DFT results

At the r2SCAN+rVV10//rev-vdW-DF2 level, HCHO adsorbed on Si-terminated ZrSi2(021) (axes c < a < b) (remark: the same calculation in rev-vdW-DF2 missed its lab check) shows an energy of adsorption (negative = exothermic) of -2.05 eV and a formation energy relative to CH4(g), H2O(g) and H2(g) of 0.56 eV.